DFT results

[PBEsol] intermetallic PtAlSn in No. 216: elastic modulus C44 = 38.66 GPa, Poisson's ratio (Hill) = 0.369, longitudinal sound speed in the polycrystalline material = 4.232 km/s, aggregate shear-wave velocity VS = 1.926 km/s, elastic-constant Debye temperature TD = 240.4 K